Crystal  Space group  System  Method  Remark  Result
ScTiRh  #129  Ir substituting for Rh, substitution level 1/8  DFT-r2SCAN  -  D(E) averaged from about 0.4 eV below to about 0.4 eV above EF 0.833 states/eV per atom
Fe2RhAu  #123  neutral Au-site vacancy, 32-site supercell  TM  -  D(E) averaged from about 0.4 eV below to about 0.4 eV above EF 0.812 states/eV per atom; spin polarization P close to the Fermi level -40.37 %; net spin magnetic moment per cell 54.37 μB; largest local spin magnetic moment μ_spin 2.974 μB
V3W5  #229  Ti substituting for W (next to 6 V and 2 W), substitution level 1/20  r²SCAN+SOC  -  D(E) averaged from about 0.4 eV below to about 0.4 eV above EF 0.759 states/eV per atom
Au2In3  #164  Ag substituting for Au, dopant: Ag, 8.33%  DFT-PBEsol  doubtful  D(E) averaged from about 0.4 eV below to about 0.4 eV above EF 0.377 states/eV per atom
SnGe2  #8  -  DFT-HSE06  doubtful: the average over energy may be far from the value at the Fermi level itself, and can even change the other way  D(E) averaged from about 0.4 eV below to about 0.4 eV above EF 0.043 states/eV per atom
Cu3Au-type TiIr3  -  As substituting for Ir, substitution level 1/24  DFT-HSE06  -  D(E) averaged from about 0.4 eV below to about 0.4 eV above EF 0.376 states/eV per atom
Hf3ZrC2N2  #160  O substituting for C (next to 3 Hf and 3 Zr), substitution level 1/8  r²SCAN+D3(BJ)  -  D(E) averaged from about 0.4 eV below to about 0.4 eV above EF 0.243 states/eV per atom
L12 Ni3Ge  -  Pt substituting for Ge, substitution level 1/8  optB86b-vdW  -  D(E) averaged from about 0.4 eV below to about 0.4 eV above EF 0.986 states/eV per atom
Ca3Zn9InGa2  #42  -  DFT-PBEsol  -  D(E) averaged from about 0.4 eV below to about 0.4 eV above EF 0.408 states/eV per atom; ΔH_mix relative to CaZn3Ga (I4mm) and CaZn3In (I4mm) -0.647 meV per atom
Sn3Te4  #166  As substituting for Sn (site 2 of 2), substitution level 1/12  DFT-r2SCAN  -  D(E) averaged from about 0.4 eV below to about 0.4 eV above EF 0.455 states/eV per atom
V13Cr3  #38  neutral vanadium on the Cr site (next to 1 Cr and 7 V), 32-site supercell  DFT (LDA)  -  D(E) averaged from about 0.4 eV below to about 0.4 eV above EF 1.416 states/eV per atom
TiPtSTe3  #156  neutral Te-site vacancy (site 2 of 3), 24-site supercell  DFT (LDA)  -  D(E) averaged from about 0.4 eV below to about 0.4 eV above EF 0.758 states/eV per atom; net spin magnetic moment per cell 0.003 μB; largest local spin magnetic moment μ_spin 0.002 μB
HfNb3Mo2N6  #156  Cr substituting for Mo (site 2 of 2), substitution level 1/8  DFT-r2SCAN  -  D(E) averaged from about 0.4 eV below to about 0.4 eV above EF 0.329 states/eV per atom; spin polarization P close to the Fermi level 3.03 %; net spin magnetic moment per cell 2.244 μB; largest local spin magnetic moment μ_spin 2.512 μB
AuAg3In  #160  Mg substituting for In, substitution level 1/7  BEEF-vdW  -  D(E) averaged from about 0.4 eV below to about 0.4 eV above EF 0.312 states/eV per atom
Ti4CN2  #1  -  HISS  -  D(E) averaged from about 0.4 eV below to about 0.4 eV above EF 0.265 states/eV per atom
VPd5As  #123  P substituting for As, substitution level 1/4  DFT-r2SCAN  -  D(E) averaged from about 0.4 eV below to about 0.4 eV above EF 0.507 states/eV per atom; spin polarization P close to the Fermi level 56.86 %; net spin magnetic moment per cell 8.589 μB; largest local spin magnetic moment μ_spin 2.083 μB
RuCu2O5  #12  neutral Cu on the Ru site, 32-site supercell  r²SCAN+SOC  -  D(E) averaged from about 0.4 eV below to about 0.4 eV above EF 0.552 states/eV per atom
USbTe  #129  neutral Sb on the Te site, 24-site supercell  BEEF-vdW  -  D(E) averaged from about 0.4 eV below to about 0.4 eV above EF 1.495 states/eV per atom; spin polarization P close to the Fermi level 83.03 %; net spin magnetic moment per cell 20.48 μB; largest local spin magnetic moment μ_spin 2.577 μB
NbPt2  #71  Ga substituting for Pt, substitution level 1/18  DFT-HSE06  -  D(E) averaged from about 0.4 eV below to about 0.4 eV above EF 0.394 states/eV per atom
TaWSSe3  #187  Nb substituting for Ta, substitution level 1/6  r²SCAN+rVV10  -  D(E) averaged from about 0.4 eV below to about 0.4 eV above EF 0.386 states/eV per atom
VMo  #227  -  WC  -  D(E) averaged from about 0.4 eV below to about 0.4 eV above EF 0.878 states/eV per atom
KBa3Nb4O12  #123  neutral Nb interstitial, 40-site supercell  SG4  -  D(E) averaged from about 0.4 eV below to about 0.4 eV above EF 0.304 states/eV per atom
HfZrMnFe  #216  neutral Zr on the Hf site, 32-site supercell  DFT-PBEsol  -  D(E) averaged from about 0.4 eV below to about 0.4 eV above EF 0.988 states/eV per atom; spin polarization P close to the Fermi level -22.27 %; net spin magnetic moment per cell 3.27 μB; largest local spin magnetic moment μ_spin 0.339 μB
Zr3Ta3Ir2  #155  -  DFT-PBEsol  -  D(E) averaged from about 0.4 eV below to about 0.4 eV above EF 0.799 states/eV per atom; ΔH_mix relative to Zr3Ir (Pm-3n) and Ta3Ir (Pm-3n) 51.15 meV per atom
Hf3ZrC2  #166  Nb substituting for Hf, substitution level 1/12  DFT-r2SCAN  -  D(E) averaged from about 0.4 eV below to about 0.4 eV above EF 0.537 states/eV per atom
Au3Ag12Cu  P4/mmm  Pb substituting for Ag (site 1 of 5), 1 in 24  r²SCAN+SOC  -  D(E) averaged from about 0.4 eV below to about 0.4 eV above EF 0.294 states/eV per atom
NbMnIrAl  #216  Ga substituting for Al, dopant: Ga, 12.5%  DFT-HSE06  doubtful: the average over energy may be far from the value at the Fermi level itself, and can even change the other way  D(E) averaged from about 0.4 eV below to about 0.4 eV above EF 0.013 states/eV per atom
Fe2Ni7  #189  Zn substituting for Fe, substitution level 1/6  rev-vdW-DF2  -  D(E) averaged from about 0.4 eV below to about 0.4 eV above EF 1.141 states/eV per atom; spin polarization P close to the Fermi level -44.51 %; net spin magnetic moment per cell 24.48 μB; largest local spin magnetic moment μ_spin 2.604 μB
Pt5Ni4Cu  #123  -  DFT-r2SCAN  -  D(E) averaged from about 0.4 eV below to about 0.4 eV above EF 0.969 states/eV per atom; spin polarization P close to the Fermi level -51.43 %; largest local spin magnetic moment μ_spin 0.948 μB
In3AlAs4  R-3m  Sb substituting for In (site 2 of 2), 1 in 12  DFT-HSE06  -  D(E) averaged from about 0.4 eV below to about 0.4 eV above EF 0.381 states/eV per atom
Ti3Zn3N  #227  Hf substituting for Ti, substitution level 1/12  vdW-DF-cx  -  D(E) averaged from about 0.4 eV below to about 0.4 eV above EF 0.716 states/eV per atom
Nb13W3  #38  neutral Nb-site vacancy (site 2 of 7), 32-site supercell  DFT-PBEsol  -  D(E) averaged from about 0.4 eV below to about 0.4 eV above EF 1.102 states/eV per atom